Simulation summary

VCrIr10 (space group Imm2, no. 44) was studied in PET-OMat-S (machine-learned potential), where its lowest optical phonon at the zone centre (negative if imaginary) equals 105.2 cm⁻¹.

Si2HCl5 (space group P21/c) (at 0.5 GPa) was studied in r²SCAN+D3(BJ), where its lowest optical phonon at the zone centre (negative if imaginary) equals 20.45 cm⁻¹.

WRh7 (space group Fm-3m, no. 225) was studied in GFN1-xTB (tight binding), where its lowest optical phonon at the zone centre (negative if imaginary) equals 92.81 cm⁻¹.

Within r²SCAN+D3(BJ), C12H6Se6 (space group C2/c, no. 15) (at 6 GPa) is found to have a lowest optical phonon at the zone centre (negative if imaginary) of 55.38 cm⁻¹.

Within SevenNet-l3i5 (machine-learned potential), Ca3Ga3Si2SbO14 (space group P321, no. 150) is found to have a lowest optical phonon at the zone centre (negative if imaginary) of 36.16 cm⁻¹.

As measured, unstrained TlCl (CsCl type, Pm-3m) has an electronic permittivity of 5.1 (infrared reflectivity oscillator fit). As measured, unstrained TlCl (Pm-3m) has a refractive index of 2.198 (at 750 nm, 298 K). Within GAM, B1 TlCl (+2% biaxial strain in the (110) plane) is found to have a lowest optical phonon at the zone centre (negative if imaginary) of 50.36 cm⁻¹, a mean electronic relative permittivity of 3.715 and a long-wavelength refractive index (mean over directions) of 1.927.

SnHg2STe2 (space group P3m1) was studied in DFT-PBEsol, where its lowest optical phonon at the zone centre (negative if imaginary) equals 23.02 cm⁻¹.

Within MACE-MPA-0 (machine-learned potential), LiBaOH (space group P4/nmm, no. 129) is found to have a lowest optical phonon at the zone centre (negative if imaginary) of 74.24 cm⁻¹.

TiPtO4 (space group C2/m) was studied in rev-vdW-DF2, where its lowest optical phonon at the zone centre (negative if imaginary) equals -121.8 cm⁻¹.

Mg3Hg3S4Te2 (space group P3m1, no. 156) was studied in MACE-MPA-0 (machine-learned potential), where its lowest optical phonon at the zone centre (negative if imaginary) equals 17.01 cm⁻¹.

AsNi2GaO6 (space group R3, no. 146) was studied in MACE-MPA-0 (machine-learned potential), where its lowest optical phonon at the zone centre (negative if imaginary) equals 160.7 cm⁻¹.

Ba2MgSeO6 (space group Fm-3m, no. 225) was studied in DFT (LDA), where its lowest optical phonon at the zone centre (negative if imaginary) equals 142.3 cm⁻¹.

CdZrO3 (space group Pnma, no. 62) was studied in SOGGA, where its lowest optical phonon at the zone centre (negative if imaginary) equals -33.60 cm⁻¹.

SbPS (space group P4/nmm, no. 129) was studied in HSE06+D3(BJ), where its lowest optical phonon at the zone centre (negative if imaginary) equals -378.6 cm⁻¹.

Within r²SCAN+D3(BJ), C10H4F3NO2S (space group P21/c, no. 14) (at 4 GPa) is found to have a lowest optical phonon at the zone centre (negative if imaginary) of 25.01 cm⁻¹.

Ta2Al3Ti2 (space group R-3m, no. 166) was studied in EAM (force field), where its lowest optical phonon at the zone centre (negative if imaginary) equals 73.66 cm⁻¹.